Calculated properties

| Formula | Symmetry | Theory | Calculated band gap E_g [eV] |
|---|---|---|---|
| Ba3BiAs | Cmmm | r²SCAN+rVV10 | 0.00 |